1. interstitial H at the Σ9 (221)[1-10] symmetric tilt grain boundary in CsCl-type NiAl, 4.06 solute atoms per nm²: r2SCAN (remark: a lower structure may exist) shortest H–Ni interatomic distance 1.60 Å, change in grain boundary normal expansion with respect to the clean boundary 0.09 Å